Task: estimate the r2SCAN+D3(BJ) result for tellurobismuthite (bismuth telluride) (at 3 GPa).
Answer: lowest optical phonon at the zone centre (negative if imaginary) 44.60 cm⁻¹, mean lattice thermal conductivity at 300 K 2.735 W/(m K), lattice thermal conductivity across the c axis at 300 K 3.063 W/(m K), lattice thermal conductivity along the c axis at 300 K 2.080 W/(m K) and mean lattice thermal conductivity at 300 K with a single isotope of each element 2.763 W/(m K)
Measurements on Bi2Te3 (R-3m) at ambient pressure find a thermal conductivity of 0.015 W/(cm K) (in the basal plane, 298 K) and a thermal conductivity of 0.7 W/(m K) (along c, 300 K, lattice part). Measurements on Bi2Te3 (tetradymite, R-3m) at ambient pressure find a thermal conductivity of 3 W/(m K) (300 K).

Q: What does PET-OMat-S (machine-learned potential) give for manganese monogermanide in P6/mmm (cell parameters taken from MnSn)?
A: The lowest optical phonon at the zone centre (negative if imaginary) is 102.0 cm⁻¹.

Task: estimate the rev-vdW-DF2 result for gamma-indium monoselenide in R3m (at 2 GPa).
Answer: lowest optical phonon at the zone centre (negative if imaginary) 39.47 cm⁻¹, mean lattice thermal conductivity at 300 K 6.193 W/(m K), lattice thermal conductivity across the c axis at 300 K 7.820 W/(m K), lattice thermal conductivity along the c axis at 300 K 2.939 W/(m K) and mean lattice thermal conductivity at 300 K with a single isotope of each element 6.298 W/(m K)
In experiments on InSe (γ, R3m) at ambient pressure, the thermal conductivity is 1.74 W/(m K) (along c) and the thermal conductivity is 8.5 W/(m K) (in the basal plane).

Q: What does DFT (PBEsol) give for AlCoIrTi in F-43m?
A: The lowest optical phonon at the zone centre (negative if imaginary) is 187.5 cm⁻¹.

Task: estimate the DFT (PBEsol) result for Al2GaInN3P in Pm.
Answer: lowest optical phonon at the zone centre (negative if imaginary) 36.10 cm⁻¹

Task: estimate the DFT (PBEsol) result for CdBeSeTe in Pmm2.
Answer: lowest optical phonon at the zone centre (negative if imaginary) 64.28 cm⁻¹

Task: estimate the hybrid DFT (HSE06) result for delta-Al3Ni2 in P-3m1 (-3% uniaxial strain along [11-20]).
Answer: lowest optical phonon at the zone centre (negative if imaginary) 204.3 cm⁻¹

Q: What does SevenNet-0 (machine-learned potential) give for PdTiGe in P-62m ((0001) biaxial strain, ε = +2.4%)?
A: The lowest optical phonon at the zone centre (negative if imaginary) is 57.66 cm⁻¹.

Task: estimate the B3LYP+SOC result for arsenopyrite-type iridium pernitride (uniaxial strain ∥ [100]: -0.75%).
Answer: lowest optical phonon at the zone centre (negative if imaginary) 175.9 cm⁻¹

Q: What does DFT (r2SCAN) give for AlIn4P4Sb in Imm2?
A: The lowest optical phonon at the zone centre (negative if imaginary) is 39.21 cm⁻¹.

Q: What does DFT (r2SCAN) give for InGaAl2Sb4 in P-42m?
A: The lowest optical phonon at the zone centre (negative if imaginary) is 49.07 cm⁻¹.

Task: estimate the DFT (r2SCAN) result for CuSr2O4 in I4/mmm.
Answer: lowest optical phonon at the zone centre (negative if imaginary) 125.9 cm⁻¹

Q: What does HSE06+D3(BJ) give for Zr2TiS3H3I3 in Cm (on the lattice of Zr2TiS3H3Br3)?
A: The lowest optical phonon at the zone centre (negative if imaginary) is 125.4 cm⁻¹.

Q: What does MACE-MPA-0 (machine-learned potential) give for AlGa3As4 in Cm (cell parameters taken from Ga3AlP4)?
A: The lowest optical phonon at the zone centre (negative if imaginary) is 39.48 cm⁻¹.

Q: What does hybrid DFT (HSE06) give for CsKAsH in P3m1 (on the lattice of CsKPH)?
A: The lowest optical phonon at the zone centre (negative if imaginary) is 53.50 cm⁻¹.

Task: estimate the DFT (r2SCAN) result for Au2Cs3Br in Immm (at 3 GPa).
Answer: lowest optical phonon at the zone centre (negative if imaginary) 14.66 cm⁻¹

Q: What does DFT (PBEsol) give for Ru5TaSi4 in P4/mmm (at 8 GPa)?
A: The lowest optical phonon at the zone centre (negative if imaginary) is 49.80 cm⁻¹.

Task: estimate the DFT (r2SCAN) result for AuRb2Cl in Cmcm (uniaxial strain ∥ [010]: +1.2%).
Answer: lowest optical phonon at the zone centre (negative if imaginary) 23.69 cm⁻¹

Q: What does DFT (r2SCAN) give for Sc2NbZn in P4/mmm (on the lattice of Sc2ZrZn)?
A: The lowest optical phonon at the zone centre (negative if imaginary) is 116.5 cm⁻¹.

Q: What does hybrid DFT (HSE06) give for AuMgBa in P-6m2?
A: The lowest optical phonon at the zone centre (negative if imaginary) is 53.99 cm⁻¹.

Task: estimate the DFT (PBEsol) result for ScPdNi4 in F-43m.
Answer: lowest optical phonon at the zone centre (negative if imaginary) 122.5 cm⁻¹

Task: estimate the DFT (PBEsol) result for ZrKF5 in Immm.
Answer: lowest optical phonon at the zone centre (negative if imaginary) 34.61 cm⁻¹, mean electronic relative permittivity 1.936 and long-wavelength refractive index (mean over directions) 1.391

Q: What does hybrid DFT (HSE06) give for CoSn-type InNi?
A: The lowest optical phonon at the zone centre (negative if imaginary) is 74.72 cm⁻¹.

Q: What does hybrid DFT (HSE06) give for NbNi6Cd in P4/mmm?
A: The lowest optical phonon at the zone centre (negative if imaginary) is 110.3 cm⁻¹.

Task: estimate the optB86b-vdW result for CuRh2Ge in Fm-3m.
Answer: lowest optical phonon at the zone centre (negative if imaginary) 169.5 cm⁻¹

Q: What does DFT (r2SCAN) give for Cd2ZnSe3 in Cc?
A: The lowest optical phonon at the zone centre (negative if imaginary) is 38.11 cm⁻¹.

Task: estimate the SevenNet-l3i5+D3(BJ) (machine-learned potential) result for carbon monoxide in Pnma (remark: doubtful: it relaxed to a cell whose proportions differ from the given one's by over 8%).
Answer: lowest optical phonon at the zone centre (negative if imaginary) 68.96 cm⁻¹

Task: estimate the DFT (r2SCAN) result for InSc6N7 in R-3.
Answer: lowest optical phonon at the zone centre (negative if imaginary) 161.8 cm⁻¹, mean lattice thermal conductivity at 300 K 14.68 W/(m K), lattice thermal conductivity across the c axis at 300 K 14.78 W/(m K), lattice thermal conductivity along the c axis at 300 K 14.46 W/(m K) and mean lattice thermal conductivity at 300 K with a single isotope of each element 14.69 W/(m K)

Task: estimate the rVV10 result for Cu2SnCl6 in R3 (-1.5% biaxial strain in the (0001) plane).
Answer: lowest optical phonon at the zone centre (negative if imaginary) 62.14 cm⁻¹

Q: What does DFT (PBEsol) give for MgTa2C in R3m?
A: The lowest optical phonon at the zone centre (negative if imaginary) is 130.9 cm⁻¹, the resistivity from phonons at 300 K (in the basal plane) is 47.09 μΩ cm, the resistivity from phonons at 300 K (along c) is 35.28 μΩ cm, the electron-phonon coupling constant λ is 0.206 and the electrons' mean free path at 300 K is 8.942 nm.

Q: What does DFT (PBEsol) give for Rh7Sn in Fm-3m?
A: The lowest optical phonon at the zone centre (negative if imaginary) is 106.1 cm⁻¹, the electron-phonon coupling constant λ is 0.345 and the electrons' mean free path at 300 K is 6.577 nm.

Q: What does rVV10 give for Pt4HfS10 in C2/m (cell parameters taken from HfSn4S10)?
A: The lowest optical phonon at the zone centre (negative if imaginary) is 10.13 cm⁻¹.